Calculated properties

We ran VASP (LAK) on AlInAs2 on GaInAs2 (ε = +0.25%) with cation-first stacking (remark: positive if it keeps its carrier in the second material) and found that its valence band offset is 0.252 eV and its conduction-band discontinuity ΔE_C is 0.626 eV.